Simulation summary

optB88-vdW run on Pd5Zn4Al (110) surface (P4/mmm), d_slab = 6.6 Å finished: calculated band gap E_g = 0.00 eV
DFT (r2SCAN) run on β-zinc diphosphide (P21/c), B substituting for P (B_P) (site 4 of 4), 1 of 16 replaced (remark: doubtful: the moment doesn't fit the electron count, so bands are partly filled on this k-mesh) finished: M_tot per cell = 1.103 μ_B, largest local magnetic moment (spin contribution) = 0.207 μ_B